Computed values

1. As2TeSe2 [C2/m], temperature: 600, bands: hse06, doping: 19: r²SCAN's bands fitted to HSE06's (with spin-orbit coupling) bandgap of the input band structure (HSE06 with spin-orbit coupling, negative if the bands overlap) 0.92 eV